Calculated properties

| compound | space group | system | theory | remark | shortest Ru–Ru bond length at peak stress among bonds present in the unstrained crystal [Å] | length of the longest original Ru–Ru bond at the stress maximum [Å] |
|---|---|---|---|---|---|---|
| Ru | P63/mmc | in shear on (11-20) along [0001], other stresses relaxed | r2SCAN | past the first instability in r2SCAN | 2.52 | 2.90 |